Simulation summary

[r2SCAN+rVV10] Mo(110)-(2×1) with 0.5 ML of O in threefold hollow sites, surface Mo atom (bonded to 2 O and 10 Mo, and to O of the adsorbate; 1.1 Å below the adsorbate-free surface's top heavy atom) beside intact adsorbed CoCp(CO)2, areal coverage of 0.89 per square nanometer: minimum bond distance r_min(Mo–O) = 2.04 angstrom, maximum Mo–O bond length = 2.11 angstrom, minimum Mo–Mo bond length = 2.63 angstrom, longest Mo-Mo bond distance = 3.19 angstrom, r(Mo_surf–O_ads) = 2.28 angstrom